Calculated properties

## elementary step CH₄* + * → CH₃* + H* on Ru(101̄1)
optB88-vdW//rev-vdW-DF2 results
remark: the same calculation in rev-vdW-DF2 missed its lab check
reaction barrier measured from the adsorbed reactant: 0.63 eV
transition-state energy relative to the gas-phase reactant: 0.42 eV

## elementary step BHBr₂* + * → BBr₂* + H* on Mo(110)
RPBE//rev-vdW-DF2 results
remark: only an estimate, as no saddle converged; a reactant or product has no intact minimum; further bonds break past the saddle
reaction barrier measured from the adsorbed reactant: 0.53 eV
transition-state energy relative to the gas-phase reactant: -1.21 eV